Simulation summary

We ran r2SCAN, averaged at 300 K, over all directions on defect chalcopyrite HgGa2Se4 (I-4) and found that its mean hole mass is 0.68 mₑ.

When CuGaSeS (I212121) is calculated with r2SCAN+rVV10, without spin-orbit coupling, averaged at 300 K, over all directions, the mean hole mass is 0.76 mₑ.

We ran r2SCAN+rVV10, averaged at 300 K on NbCoSn half-Heusler and found that its mean hole mass is 1.19 mₑ.

We ran a calculation of effective masses (r2SCAN on HSE06's structure, without spin-orbit coupling) on AgZnGaTe3 (C2221) and found that its mean hole mass is 0.54 mₑ, its hole mass in the lightest direction is 0.50 mₑ, its hole mass in the heaviest direction is 0.61 mₑ, its density-of-states mass of the holes is 0.80 mₑ, its holes' distance to the next band at their edge is 0.04 eV and its holes' least distance to the next band, among the states near their edge is 0.02 eV.

We ran r2SCAN, averaged at 300 K, over all directions on SrZrN2 (R-3m) and found that its mean hole mass is 0.55 mₑ.

We ran r2SCAN, averaged at 300 K, over all directions on CuAlP2S6 (P21/c) and found that its mean hole mass is 1.41 mₑ.

When Mg2GeO4 (Fd-3m) is calculated with r2SCAN+rVV10, averaged at 300 K, the mean hole mass is 2.50 mₑ.

When SrTm2S4 (Pnma) is calculated with r2SCAN, averaged at 300 K, over all directions, the mean hole mass is 0.94 mₑ.

We ran r2SCAN+rVV10, without spin-orbit coupling, averaged at 300 K, over all directions on BiNbO4 (Pnna) and found that its mean hole mass is 3.56 mₑ.

We ran r2SCAN+rVV10, averaged at 300 K on orthorhombic SrZrO3 (Pnma) and found that its mean hole mass is 4.12 mₑ.

When Ag2SiTe2Se (Cmc21) is calculated with r2SCAN+rVV10, without spin-orbit coupling, averaged at 300 K, over all directions, the mean hole mass is 0.68 mₑ.

When BaSe3 (P-421m) is calculated with r2SCAN+rVV10, averaged at 300 K, the mean hole mass is 2.03 mₑ.

We ran r2SCAN+rVV10, without spin-orbit coupling, averaged at 300 K, over all directions on Nd3NS3 (Pnma) and found that its mean hole mass is 1.26 mₑ.

When SrNdAlO4 (I4mm) is calculated with r2SCAN+rVV10, averaged at 300 K, the mean hole mass is 1.37 mₑ.

When ZnTiNb2O8 (P2) is calculated with r2SCAN+rVV10, averaged at 300 K, the mean hole mass is 2.92 mₑ.

We ran r2SCAN, without spin-orbit coupling, averaged at 300 K, over all directions on delafossite CuGaO2 (R-3m) and found that its mean hole mass is 2.01 mₑ.